Computed values

rev-vdW-DF2 run on 1T-titanium ditelluride, tantalum on the titanium site, 1/9 substitution finished: near-Fermi-level density of states (DOS, window half-width ≈ 0.4 eV) = 0.554 states/eV per atom
HSE run on (100)-oriented CsK2OsO4 surface (I-4m2, tetragonal), film thickness 6.4 Å finished: highest spin moment of any atom = 0.405 μB
optPBE-vdW run on MnPt4Ni5 (P4/m, tetragonal) finished: near-Fermi-level density of states (DOS, window half-width ≈ 0.4 eV) = 1.366 states/eV per atom, spin polarization P close to the Fermi level = -13.59 %, highest spin moment of any atom = 3.300 μB
HSE run on V2O3 (R-3), Ti substituting for V (site 2 of 3), 25% Ti finished: near-Fermi-level density of states (DOS, window half-width ≈ 0.4 eV) = 0.005 states/eV per atom, total spin magnetic moment of the cell = 7 μB, highest spin moment of any atom = 2.253 μB
HSE run on CdZn2S3 (P31m, trigonal) finished: calculated maximum bandgap in the neighbourhood of the Fermi energy = 2.873 eV, calculated E_gap (HOMO-LUMO) = 2.873 eV
HSE run on Fr2TlRhF6 (Fm-3m, cubic) finished: electron effective mass = 0.97 m0
HSE run on (001)-oriented IrPt surface (I4_1/amd, tetragonal), film thickness 15.5 Å finished: work function Φ = 5.78 eV
r²SCAN run on Zr4O (R-3, rhombohedral), chlorine on the oxygen site (site 1 of 2), 1/6 substitution finished: near-Fermi-level density of states (DOS, window half-width ≈ 0.4 eV) = 0.658 states/eV per atom
SevenNet-l3i5 (machine-learned potential) run on Li2NiIn (F-43m), Zn substituting for Li (next to 4 Li and 4 Ni), 1 in 16 finished: substitution energy E_sub = -0.22 eV
HSE run on (11-20)-oriented CoPt2Cu surface (R3m, rhombohedral), film thickness 5.3 Å (remark: doubtful: it includes the strain energy of another functional's geometry) finished: specific surface energy = 1.84 J m-2
MS-PBEl run on (11-20)-oriented LaRhCuZn surface (R3m, rhombohedral), film thickness 6.4 Å finished: near-Fermi-level density of states (DOS, window half-width ≈ 0.2 eV) = 0.497 states/eV per atom
MACE-MPA-0 (machine-learned potential) run on Ni2AuCu (I-4m2, tetragonal) finished: frequency of the lowest Γ-point optical mode (negative values denote imaginary frequencies) = 122.0 1/cm
SOGGA run on ScW (P4/nmm, tetragonal) finished: near-Fermi-level density of states (DOS, window half-width ≈ 0.2 eV) = 0.844 states/eV per atom, mean carrier speed at the Fermi energy = 3.148 10⁵ m/s
r2SCAN+rVV10 run on CoPtIr2Ge2Si6 (Pm, monoclinic) finished: ΔEf = -0.38 eV per atom
GGA-PBEsol run on In2Al5Sb7 (I-4m2, tetragonal), neutral indium vacancy, 28 atoms per supercell (remark: doubtful) finished: calculated maximum bandgap in the neighbourhood of the Fermi energy = 0.471 eV
r2SCAN+D3(BJ) run on Y2Sc4InGaC2 (I4/mmm, tetragonal) finished: alloy formation enthalpy from the P4/mmm parent compounds YSc2InC and YSc2GaC = 3.499 meV per atom
HSE run on In5AsSb4 (Cm), neutral In-on-Sb antisite (site 3 of 4), 30-atom cell, from the pure elements (remark: doubtful: it includes the strain energy of another functional's geometry) finished: defect formation enthalpy ΔHf = 2.00 eV
HSE run on YSc2Pd4In (R-3m) (remark: doubtful: it includes the strain energy of another functional's geometry) finished: ΔEf = -1.00 eV per atom
MACE-MPA-0 (machine-learned potential) run on (10-10)-oriented YGa3Al2 surface (P-3m1, trigonal), film thickness 7.8 Å finished: specific surface energy = 0.87 J m-2
r²SCAN run on Cs2TaBrCl3I2 (Fmm2, orthorhombic) finished: Hill-averaged shear modulus GH = 5.93 GPa, Hill-averaged Young's modulus = 15.01 GPa, alloy formation enthalpy from the I4/mmm parent compounds Cs2TaCl4I2 and Cs2TaBr4I2 = 0.572 meV per atom, Hill-averaged Poisson ratio = 0.265, longitudinal wave velocity of the polycrystalline aggregate = 2.043 km/s, vt (polycrystal) = 1.155 km/s
r²SCAN run on B3AlNAs3 (Amm2, orthorhombic) finished: crystal density = 4.678 g/cm³, average distance from each atom to its closest neighbor = 1.873 Å, lattice parameter a = 3.328 Å, b lattice parameter = 6.669 Å, c = 9.538 Å, mean interatomic distance between arsenic and its 3 nearest neighbouring atoms = 2.068 Å
optB88-vdW run on TaMoN (P4/nmm, tetragonal) (remark: doubtful: it includes the strain energy of another functional's geometry) finished: ΔEf = -1.02 eV per atom
SevenNet-0+D3(BJ) (machine-learned potential) run on WMoS2Se2 (P3m1, trigonal), antimony on the selenium site (next to 3 Mo), 1/8 substitution finished: substitution energy E_sub = 1.02 eV
r²SCAN run on Ir5ZnAl4 (P4/mmm), (101) surface, 11.7 Å film finished: specific surface energy = 2.95 J m-2
SCAN run on ScAl2N3 (Cm), C substituting for N (site 2 of 6), 5.56% C finished: total spin magnetic moment of the cell = 1 μB, highest spin moment of any atom = 0.323 μB
HSE run on Li2CrF6 (P42/mnm) finished: calculated E_gap (HOMO-LUMO) = 3.020 eV, highest spin moment of any atom = 1.948 μB
SOGGA run on Y4N3 (I4/mmm), (100) surface, 7.3 Å film finished: near-Fermi-level density of states (DOS, window half-width ≈ 0.2 eV) = 0.436 states/eV per atom
GGA-PBEsol run on Pt2NiCu3, thin film exposing the (001) face, ≈11-Å-thick layer with the outermost Cu substituted by Co, indices in the ordered crystal's lattice basis finished: net magnetization = 0.51 μ_B/atom
mBEEF run on Te2As2S (P-1), sheet, 2 layers finished: electron affinity χ = 5.17 eV
HSE run on CaTiF6 (calcium hexafluorotitanate) (C2/m, monoclinic), strontium on the calcium site, 1/4 substitution (remark: doubtful: the cells may differ in a second way, such as a distortion that only some of them made, so their differences needn't come from the stated change) finished: calculated maximum bandgap in the neighbourhood of the Fermi energy = 7.101 eV, calculated E_gap (HOMO-LUMO) = 7.101 eV
PBEsol+DMFT run on RbIrTe2 (R-3m, rhombohedral), cobalt on the iridium site, 1/7 substitution finished: largest local d moment surviving at long times in the paramagnet = 0.043 μB, max. instantaneous d moment = 1.311 μB
r2SCAN+D3(BJ) run on As4S3Te3 (Cm, monoclinic), 2D sheet, 2 ML (remark: doubtful) finished: VBM depth below vacuum = 6.06 eV